DFT results

| Crystal | Space group | Case | Method | Remark | Result |
|---|---|---|---|---|---|
| gas-phase reaction GeH3(nPr) → GeH4 + propene | - | - | transition-state theory on CCSD(T)//ωB97M-V | not checked against measurements | base-10 logarithm of the high-pressure limiting rate constant (in s⁻¹) at 200 °C -23.9; base-10 logarithm of the high-pressure limiting rate constant (in s⁻¹) at 300 °C -17.4; base-10 logarithm of the high-pressure limiting rate constant (in s⁻¹) at 400 °C -12.8 |
| Σ85 (920)[001] symmetric tilt grain boundary in fcc Al | - | - | r2SCAN | - | radius of the largest interstitial hole, to the nearest nucleus 2.32 Å |
| gas-phase ion-pair formation e⁻ + ZnCl2(thf) → ZnCl2⁻ + THF⁺ + e⁻ | - | thf: tetrahydrofuran | PBE0-D3(BJ)//ωB97X-D3(BJ) | not checked against measurements | thermochemical threshold at 0 K 8.68 eV |
| wurtzite-structure AlN with 33.3% of its cation sites occupied by Gd | - | zero pressure, one Al₃₂Gd₁₆N₄₈ SQS, single-domain state | LDA | not checked against measurements | e33 2.01 C/m²; e31 -0.81 C/m²; e15 -0.47 C/m²; effective e31 of a clamped film -1.89 C/m² |
| model Ru native oxide: disordered RuO₂ overlayer on Ru(0001), 3.8 OH per nm² | - | inhibitor layer of acetylacetone (enol) (bound by Hacac + OH* → C5H7O2* + H2O), cell footprint 1.57 nm² | rev-vdW-DF2//r2SCAN+rVV10 | r2SCAN+rVV10 missed its lab check on layers' densities and losses; its electronic state is in doubt; one patch of a glass that a learned potential made; sensitive to the site | ΔE_rxn per added molecule, 0 → 0.6 nm⁻² -0.79 eV; ΔE_rxn per added molecule, 0.6 → 1.3 nm⁻² -0.29 eV; ΔE_rxn per added molecule, 1.3 → 1.9 nm⁻² -0.44 eV; ΔE_rxn per added molecule, 1.9 → 2.5 nm⁻² 0.10 eV; ΔE_rxn per added molecule, 2.5 → 3.2 nm⁻² 0.77 eV |
| non-crystalline In-Zn oxide of metal composition In:Zn = 1:1 | - | O atom (of a hydroxyl; neighbours Zn at 1.96 Å (which has 4 O), Zn at 2.03 Å (5 O), Zn at 2.07 Å (5 O); H at 1.017 Å; 1.02 Å from the defect) at interstitial H (charge +1; as a hydroxyl; nearest metals Zn at 2.2 Å, Zn at 2.4 Å, Zn at 2.5 Å, In at 2.6 Å and In at 2.7 Å), 1 eV smearing, energy calibration from the experimental ZnO peak position | r2SCAN with half a core hole | such values missed their lab check; a learned potential made the glass; includes a lasting rearrangement of the glass | E_onset (O K-edge, σ = 0.25 Mb) 533.81 eV; centroid energy of the O K-edge absorption spectrum between 528 and 548 eV 540.30 eV; location of the 1st of 3 maxima in the O K-edge absorption cross-section 536.1 eV; energy of the 2nd of 3 peaks in the O K-edge XANES 538.7 eV; O K-edge photoabsorption peak location (no. 3 of 3) 541.9 eV |
| B-doped Mo(111) (one substitutional B in the topmost layer) | - | - | rev-vdW-DF2 | this method missed its lab check on pure metals | reaction energy of B-for-Mo substitution by BH₃ gas, with 3/2 H₂(g) and solid Mo as by-products -1.25 eV; energy of the impurity at this site relative to the same kind of site 5.2 Å deep (negative means more stable here) -2.35 eV |
| oxidative attack of aqueous HO₂⁻ on the Ge–Si bond of the GeH₂(SiH₃)–SiH₃ cluster model of SiGe | - | 2 additional explicit water molecules, 1 M etchant, stepwise oxidation | PBE0-D3(BJ)/SMD//B3LYP-D4 | this method missed its lab check | G(reactant complex) − G(separated reactants) at 25 °C 30.1 kJ mol⁻¹; Gibbs energy of the uncleaved intermediate referenced to infinitely separated reactants at 25 °C 18.3 kJ mol⁻¹; Gibbs energy of the second transition state relative to the separated reactants (Ge-O forms, Ge-Si breaks and O-O breaks, 25 °C) 42.5 kJ/mol; G(product complex) − G(separated reactants) at 25 °C -394.5 kJ mol⁻¹ |
| N on O's site in amorphous In-Ga-Zn oxide (In:Ga:Zn = 1:4:1) | - | mean over sites, Fermi level at the conduction band minimum, against ½N2 and ½O2 | HISS | a learned potential made the glass; not checked against measurements, and a related check on crystals missed | energy of formation for charge state +1 6.29 eV; energy of formation for charge state -1 3.34 eV |
| amorphous SiO₂ with 4.1 OH/nm² | - | reaction O-H* + ZrCp(NMe2)3 → O-Zr(NMe2)3* + CpH (ZrCp(NMe2)3 = (cyclopentadienyl)tris(dimethylamido)zirconium), cell footprint 1.45 nm² | HSE06-D3(BJ)//r2SCAN+rVV10 | not checked against measurements; includes a surface proton's move; one patch of a glass that a learned potential made; the slab has a lower form | ΔE_rxn (separated reactants → adsorbed products) -1.12 eV; ΔEr for non-interacting reactants going to non-interacting products -0.74 eV; E_des of the gaseous product 0.38 eV |
| bare Rh(111) | - | surface Rh atom (bonded to 9 Rh, and to Cl of the adsorbate; 0.1 Å above the adsorbate-free surface's top heavy atom; one of 4 alike) beside intact adsorbed Si2Cl6, coverage 1.01 per nm² | r2SCAN on r2SCAN+rVV10 geometries | at best metastable, as a reacted form is lower | net Bader charge of the rhodium atom in the ground state 0.02 e; Bader charge on Rh in the core-hole state, including the charge of the hole -0.09 e |
| a Si dangling bond (backed by two O and one Si) near the interface of SiO2 on Si0.75Ge0.25(110) strained to Si | - | 1.4 Å into the amorphous SiO2 from interface 1, total charge 0, reaction: Si• + H2O → Si-OH + H | LC-ωPBE | one path at one site in one model; the released atom ends up bonded, not free; an end point may not be fully relaxed; more than one step, with one saddle converged; the path dips below its start; not checked against measurements | Ea (forward) 0.59 eV |
| breakdown of CH₃C(N)NC already adsorbed on iridium (111) into CH₃CN* and CN* | - | - | r2SCAN+rVV10//rev-vdW-DF2 | the same calculation in rev-vdW-DF2 missed its lab check | forward barrier Ea,fwd, referenced to the adsorbed reactant 0.95 eV |
| low-density amorphous InGaZnO₄ (4.75 g/cm³) | - | O atom (bonded to 2 In and 2 Zn; 3.57 Å from the defect) at interstitial H (charge -1; as H on metal; nearest metals In at 1.8 Å, Ga at 2.8 Å, In at 3.1 Å, In at 3.1 Å and Zn at 3.2 Å) | r2SCAN | such values missed their lab check; a learned potential made the glass; usually not the lowest form at this charge; the sign means little, as η is near 1 | ¹⁷O quadrupolar coupling constant C_Q 1.46 MHz; electric field gradient asymmetry parameter 0.94 |
| an isolated pair of neutral As and Sr atoms | - | lowest electronic state found, spin-unrestricted | scalar-relativistic r2SCAN | - | ⟨S²⟩ at 0.3 Å 0.75; ⟨S²⟩ at 0.35 Å 0.75; ⟨S²⟩ at 0.4 Å 1.32; ⟨S²⟩ at 0.45 Å 0.75; ⟨S²⟩ at 0.5 Å 0.75; ⟨S²⟩ at 0.6 Å 3.76 |
| hydrogenated amorphous carbon (a-C:H, 36 at.% H, C₉₆H₅₄ cell) | - | one HF molecule, at rest in the deepest energy well of a single cell, centered 2.75 Å from the closest atom of the undisturbed matrix, with a closest contact of 2.04 Å between H and C | r2SCAN+rVV10 | the glass is a bond-switching model | ω_harm of the guest (highest mode, fixed host) 3500 cm^-1; harmonic vibrational frequency of the guest's 2nd highest mode with the glass atoms frozen 630 cm^-1; 3rd highest harmonic normal-mode frequency of the gas species with the glass network fixed 470 cm^-1; 4th highest harmonic eigenfrequency of the guest with the glass immobilised 140 cm^-1; 5th highest harmonic eigenfrequency of the guest with the glass immobilised 80 cm^-1; 6th highest harmonic eigenfrequency of the guest with the glass immobilised 50 cm^-1 |
| amorphous mixed oxide of indium, gallium and zinc in the atomic proportions 3:1:2 | - | Ga atom (bonded to 5 O at 1.81 to 2.06 Å), melt-quench model no. 7, without defects | LAK on r2SCAN geometries | such values missed their lab check; a learned potential made the glass | quadrupole interaction constant C_Q of the ⁷¹Ga nucleus -13.3 MHz |
| gas-phase dissociation SnHEt2 → SnHEt + C2H5 | - | - | r2SCAN-D4//ωB97X-D3(BJ) | not checked against measurements | bond cleavage energy at 0 K 1.48 eV |
| Al₂NiY | No. 63 | r2SCAN-optimized geometry with lattice parameters a < c < b | LAK + Boltzmann transport with a constant relaxation time | the same calculation in r2SCAN missed its lab check on Hall coefficients for a constant mean free path; a component's sign depends on the scattering that is assumed; so anisotropic that a polycrystal's value can lie far from the mean | initial slope dρ_H/dB of the ordinary Hall resistivity for B ∥ a at 295 K (negative if electron-like) 0.658 ×10⁻¹⁰ m³/C; normal Hall coefficient at 295 K (low field along b, negative for n-type conduction) 2.85 ×10⁻¹⁰ m³/C; low-field ordinary RH (295 K, H ∥ c) 3.34 ×10⁻¹⁰ m³/C; orientationally averaged weak-field ordinary Hall coefficient at 295 K 2.28 ×10⁻¹⁰ m³/C |
| SnZnY | No. 194 | at the r2SCAN equilibrium geometry | HSE06 | - | ρλ along the a axis at constant λ 47.8 ×10⁻¹⁶ Ω m²; resistivity–mean free path product for transport along c, constant-λ approximation 85.0 ×10⁻¹⁶ Ω m²; ρ0λ from the directionally averaged conductivity in the constant-mean-free-path approximation 56.0 ×10⁻¹⁶ Ω m² |
| indium monophosphide (InP) | No. 216 | antiphase boundary on (110), rigidly shifted along the boundary plane from the ideal structure, periodicity 29 Å | r2SCAN | not checked against measurements | calculated Eg without the fault 1.030 eV |
| beta-Ga2O3 | C2/m | Al on Ga's site, on the 4i site with 4 O neighbours at a mean 1.85 Å | HSE06 | this charge state isn't settled | nearest-neighbour Al–O distance, charge state 0 1.77 Å; off-centre displacement of the Al atom at charge 0 0.01 Å |
| gaseous methoxo(methyl)bis(methylcyclopentadienyl)hafnium (Hf(MeCp)2Me(OMe)) | - | C atom (bonded to 3 C and Hf; one of 2 alike), molecule in vacuo | r2SCAN on r2SCAN+rVV10 geometries | - | net Bader charge of the carbon atom in the ground state -0.17 e; Bader charge on C in the core-hole state, including the charge of the hole -1.25 e |
| otherwise H-covered GaN(0001) | - | reaction SiH2(g) + NH2* → NH(SiH3)* (insertion in a surface bond) at a surface Ga atom, H on three top atoms in four, a neighbouring Ga bears H, 1.05 nm² cell | rev-vdW-DF2//r2SCAN+rVV10 | not checked against measurements; a structure isn't fully relaxed; the surface rearranged as it relaxed | E_ads before reaction (negative = bound) -3.68 eV; overall reaction energy, from the separated reactants to the product -3.03 eV |
| substitutional Ag at a lattice site 0.8 Å below the stepped Ru(10-15) surface | - | - | rev-vdW-DF2 | this method missed its lab check on pure metals | E_sub (Ag replacing Ru, solid Ag and Ru as references) 0.40 eV; energy of the impurity at this site relative to the same kind of site 3.9 Å deep (negative means more stable here) -1.28 eV |
| Cr(C₆H₆)(CO)₃(s) | - | molecular solid, space group: P21/m, formula units per primitive cell: 2 | rev-vdW-DF2 | this method missed its lab check on differences between like compounds; melting and decomposition are ignored; this method overstates metal-organics' vapor pressures, on average over tenfold; this functional's sublimation energies depend on the pseudopotentials | log10(p_vap/Pa) at 25 °C -1.5; log10(p_vap/Pa) at 50 °C -0.2; log10(p_vap/Pa) at 100 °C 1.8; log10(p_vap/Pa) at 150 °C 3.4; sublimation temperature T_sub at a vapour pressure of 1 mmHg 382 K |
| gaseous CoI(CO)3 | - | name: tricarbonyliodocobalt | ωB97M-V without VV10//ωB97X-D3(BJ) | not checked against measurements; a ground state's spin is unsure | isotropic static electronic polarizability 16.5 Å^3 |
| gaseous V(NMe2)⁻ | - | quartet, anion of: (dimethylamido)vanadium | ωB97X-D3(BJ) | - | zero-point energy EZP 2.186 eV |
| rutile-structured TiO₂ with Al-for-Ti and F-for-O substitutions (1 and 1, respectively, per 8-f.u. supercell) | - | (101) film strained to lattice-match MoO₂, minimum-energy configuration among those sampled, P1 space group, ideal rutile coordinate system | LDA | the same calculation in PBEsol on the r2SCAN+rVV10 structure missed its lab check; for one orientation of the dopants | electronic contribution to the permittivity along a 5.75; high-frequency dielectric constant along b 6.02; ε∞ (E ∥ c) 7.31 |
| NbPtSi | Pnma | r2SCAN structure, axes b < a < c | r2SCAN with spin–orbit coupling | - | ρλ along the a axis at constant λ 28.8 ×10⁻¹⁶ Ω m²; product of bulk resistivity and electron mean free path for current along b, with constant mean free path 22.2 ×10⁻¹⁶ Ω m²; resistivity–mean free path product for transport along c, constant-λ approximation 18.3 ×10⁻¹⁶ Ω m²; ρ0λ from the directionally averaged conductivity in the constant-mean-free-path approximation 22.3 ×10⁻¹⁶ Ω m² |
| In₄AsP₃ | No. 215 | substitutional sulfur on the phosphorus site (S_P), atomically ordered alloy, growth limit most favourable to defect formation, sulfur and phosphorus chemical potentials of -1.04 and -0.33 eV, respectively, measured from the elements | r2SCAN+rVV10 with HSE06 band edges | not checked against measurements | formation energy (charge +1, Fermi level at VBM) -0.68 eV; formation energy for EF in the middle of the band gap -0.11 eV |
| AlH₂(CH₃)* fragmentation step giving AlH₂* + CH₃* on an IrAl(110) slab with an Al/Ir mixed termination | - | - | optB88-vdW//rev-vdW-DF2 | the same calculation in rev-vdW-DF2 missed its lab check; the barrier may be far too high, as the path may not begin at the reactant's lowest pose | transition-state energy relative to the gas-phase reactant -2.26 eV |